Simulation summary

## Al2 S4 Te1 in C2/m
LDA results
mean electron effective mass: 0.38 electron masses

## Sc2GeTe in P63/mmc
HSE06 results
density of states within about 0.4 eV of the Fermi level: 0.135 states/eV per atom

## NaBa2O6I in Fm-3m
PBEsol results
remark: doubtful
calculated band gap: 2.45 eV

## Fe9 Hf2 Sc1 in R3̄m, +1.5% (0001) biaxial strain
PBEsol results
remark: doubtful
energy relative to the unstrained cell: 5.230 meV/atom